First-principles data

zinc-blende SiSn was studied in rev-vdW-DF2, where its harmonic average of the effective mass of holes over crystal directions equals 0.066 m₀.
CuRh (space group P-6m2) was studied in PBE, where its mean atomic volume equals 13 Å^3/atom.